DFT results

Within HSE06 hybrid DFT, a Ge dangling bond (backed by three Ge) with N in place of the Ge near the interface of Al2O3 on Ge(001) (0.3 Å into the Ge from interface 1, the upper (001) face of Ge against Al2O3) (remark: one site in one model; includes a wider rearrangement of the stack; not checked against measurements) is found to have a passivation reaction energy (negative if exothermic) exchanging atoms with N2 molecules and Ge (Fermi level at mid-gap of Ge) of 1.84 eV.